Compound; System; Theory; C-Si Mayer bond order (additional bond between the two reactants); Total Hirshfeld charge on the first reactant's atoms [e]
product complex of the vapor-phase ligand redistribution Pt(CH2CHCH2)2 + Si2H6 → PtH(CH2CHCH2) + CH2CHCH2SiH2SiH3; spin singlet; ωB97X-D3(BJ); 0.17; 0.12